Calculated properties

the gas-phase dissociation W(CO)4(NMe3)⁺ (rearranged) → W(CO)4 + NMe3⁺ was studied in ωB97M-V//ωB97X-D3(BJ) (remark: not checked against measurements; far from the other functionals), where its ΔE of dissociation at 0 K equals 2.66 eV.

the gas-phase dissociation AsMe2(OtBu)⁺ → AsMe(OtBu)⁺ + CH3 was studied in ωB97M-V//ωB97X-D3(BJ) (remark: not checked against measurements), where its ΔE of dissociation at 0 K equals 1.72 eV.

the gas-phase dissociation Sc(NH2)(OEt)2⁻ → Sc(OEt)2⁻ + NH2 was studied in ωB97M-V//ωB97X-D3(BJ) (remark: not checked against measurements), where its ΔE of dissociation at 0 K equals 3.71 eV.

the gas-phase dissociation MgCp(SiH3)⁺ → Mg(SiH3) + Cp⁺ was studied in ωB97M-V//ωB97X-D3(BJ) (remark: not checked against measurements), where its ΔE of dissociation at 0 K equals 3.69 eV.